DFT results

Crystal & Symmetry & Method & Cell volume per atom [Å³ per atom] \\
\hline
AlCoNi5 & I4mm, tetragonal & r2SCAN & 10.9 \\